Simulation summary

With r2SCAN, we obtain for Ti2PtNiGe2 in R3m a formation energy per atom of -0.84 eV/atom.